Task: estimate the PBEsol result for Fr2NaLi3P2 (space group Pm, No. 6).
Answer: ΔH_f -0.42 eV/atom

Task: estimate the SevenNet-l3i5 (machine-learned potential) result for Y5Bi4Se (space group I4/m, No. 87).
Answer: ΔH_f -1.05 eV/atom

Task: estimate the HSE06 result for the In4AlP2Sb3 (100) surface (space group C2, No. 5) (thickness t = 14.6 Å).
Answer: conduction band minimum below the vacuum level 3.16 eV

Q: What does vdW-DF2 give for the (100) surface of ZrCoGe (space group P4/nmm) (13.3 Å film)?
A: The electronic density of states near the Fermi level (within about 0.2 eV) is 0.826 states/eV per atom.

Q: What does PBEsol give for the Sr5CaZn6 (010) surface (space group Cmmm, No. 65) (thickness t = 8.0 Å)?
A: The E_surf is 0.64 J m⁻².

Task: estimate the B3LYP result for the point defect Sn(V) in TaVO5 (space group P4/nmm, No. 129) (on 1 of 4 sublattice sites).
Answer: calculated largest energy gap near the Fermi level 2.970 eV, calculated ε(lowest unoccupied) − ε(highest occupied) 0.000 eV, M_tot per cell 1 μ_B and maximum atom-resolved spin moment 0.082 μ_B

Q: What does HSE06 give for VB (space group Pnma, No. 62)?
A: The θ_D from elastic constants is 1067 K.

Task: estimate the BEEF-vdW result for Ru2Rh3Pt4 (space group C2/m, No. 12) (remark: doubtful: it includes the strain energy of another functional's geometry).
Answer: ΔH_f 0.00 eV/atom

Task: estimate the PBEsol result for the (010) surface of CaPb4S5 (space group Immm) (8.8 Å film).
Answer: E_surf 0.34 J m⁻²

Task: estimate the r2SCAN+rVV10 result for the MnAuAg (110) surface (space group I4mm, No. 107) (thickness t = 11.8 Å).
Answer: electron work function 4.53 eV

Q: What does HSE06 give for the point defect Vac(Rb) (q = 0) in Rb2KPdF6 (space group I4/m, No. 87) (simulation box of 30 atoms)?
A: The electronic density of states near the Fermi level (within about 0.4 eV) is 0.286 states/eV per atom.

Q: What does PBEsol+DMFT give for FePt3Cu4 (space group P-1, No. 2)?
A: The maximum PM-phase persistent d-shell moment is 2.652 μ_B and the maximum instantaneous local moment of a d shell is 2.820 μ_B.

Task: estimate the HSE06 result for the Y3Se2 (10-10) surface (space group R-3c, No. 167) (thickness t = 7.9 Å).
Answer: calculated band-gap energy 0.00 eV

Task: estimate the HSE06 result for Si4As3NO2 (space group P1, No. 1).
Answer: V/N 18.0 Å³/atom

Q: What does PBEsol give for the point defect Fe(Mn) (6-fold site) in Cr3Mn3Te8 (space group R-3m, No. 166) (on 1 of 6 sublattice sites)?
A: The ΔE_sub is 0.19 eV.

Task: estimate the r2SCAN+rVV10+SOC result for the point defect Co(Pt) (4-fold site) in Sr2Pt3ZnGe4 (space group P-4m2, No. 115) (doped with 16.7% cobalt).
Answer: electronic density of states near the Fermi level (within about 0.4 eV) 0.476 states/eV per atom

Task: estimate the BEEF-vdW result for the point defect Vac(Ni) (q = 0) (site 2 of 2) in Ti8PdNi3 (space group P4/mmm, No. 123) (simulation box of 48 atoms).
Answer: electronic density of states near the Fermi level (within about 0.4 eV) 0.890 states/eV per atom

Task: estimate the HISS result for the scheelite ErVO4 (001) surface (thickness t = 5.5 Å) (remark: doubtful: it includes the strain energy of another functional's geometry).
Answer: E_surf 0.62 J m⁻²

Q: What does vdW-DF3-opt1 give for the point defect S(Te) (site 1 of 3) in ZrTe3 (space group P2_1/m, No. 11) (on 1 of 24 sublattice sites)?
A: The electronic density of states near the Fermi level (within about 0.4 eV) is 0.329 states/eV per atom.

Q: What does HSE06 give for LaIrRhAs2 (space group Cmme)?
A: The electronic density of states near the Fermi level (within about 0.4 eV) is 0.437 states/eV per atom.

Q: What does LDA give for Zn substituting for Cu (site 2 of 2) in BaSrCu (space group P1) (1 in 12) (remark: doubtful: a missing or small moment may come from starting with too little spin, or none)?
A: The M_tot per cell is 0.000 μ_B and the maximum atom-resolved spin moment is 0.000 μ_B.

Task: estimate the r2SCAN+SOC result for the point defect Vac(Ir) (q = 0) (site 1 of 2) in MgIr3 (space group I4/mmm, No. 139) (Ir-rich limit, 32-atom supercell) (remark: doubtful: it includes the strain energy of another functional's geometry).
Answer: energy of formation 2.13 eV

Task: estimate the r2SCAN result for a (110) film of Cs2NaTiCl6 (about 11 Å thick, with Br for the outermost Cl).
Answer: net magnetization 0.10 μB per atom

Q: What does r2SCAN give for a slab cut parallel to the (100) plane of Ti5Sn (thickness of about 8 Å, with substitution of the outermost Ti by Hf)?
A: The electron work function is 4.23 eV.